According to DFT-r2SCAN, Nb₂C in Pnnm, No. 58 has a reflectance at a wavelength of 450 nm of 48 %, a reflectance at a wavelength of 550 nm of 51 %, a reflectance at a wavelength of 633 nm of 51 % and a reflectance at a wavelength of 650 nm of 52 %.
According to DFT-r2SCAN, ordered Sr₀.₂₅Ca₀.₇₅Zn₂ in P3m1, No. 156 has a reflectance at a wavelength of 450 nm of 68 %, a reflectance at a wavelength of 550 nm of 68 %, a reflectance at a wavelength of 633 nm of 69 % and a reflectance at a wavelength of 650 nm of 69 %.
At the DFT-r2SCAN level, LaRh₃GeB in Cmcm, No. 63 shows a reflectance at a wavelength of 450 nm of 48 %, a reflectance at a wavelength of 550 nm of 47 %, a reflectance at a wavelength of 633 nm of 50 % and a reflectance at a wavelength of 650 nm of 50 %.
At the DFT-r2SCAN level, La₂Pt₃AuZn₄ in P-4m2, No. 115 shows a reflectance at a wavelength of 450 nm of 48 %, a reflectance at a wavelength of 550 nm of 49 %, a reflectance at a wavelength of 633 nm of 61 % and a reflectance at a wavelength of 650 nm of 62 %.